- OH-terminated α-cristobalite SiO<sub>2</sub>(101) with 4.9 single Si-OH groups per nm², band of the skeletal bend at CH bonded to two C and Ru (mixed with the bend of CH bonded to two C and Ru; skeletal bend at Ru bonded to five C and two O; the higher in wavenumber of 2 such; one mode per cell) at the reacting site before the step O-Ru(EtCp)* + N2H4 → O-Ru(NHNH2)* + EtCpH (earlier: Ru(EtCp)(dmpd) binds at O-H and loses dmpd as Hdmpd; dmpd = 2,4-dimethylpentadienyl), simulation cell of 1.6 nm²: rev-vdW-DF2 (remark: such values missed their lab check in r2SCAN+rVV10) harmonic frequency 798 cm-1